DFT results

Compound  Space group  Case  Method  Distance between Pt and its nearest N neighbour [Å]  k_stretch(Pt–N) for the nearest N [eV/Å²]  Separation of platinum from its 2nd nearest neighbouring nitrogen atom [Å]  Bond-stretching force constant between platinum and its 2nd closest nitrogen atom [eV/Å²]  Distance between Pt and its nearest Al neighbour [Å]  k_stretch(Pt–Al) for the nearest Al [eV/Å²]
wurtzite aluminum nitride  #186  Pt_i, zero net charge  HSE06  1.97  19.7  2.08  12.8  2.19  16.3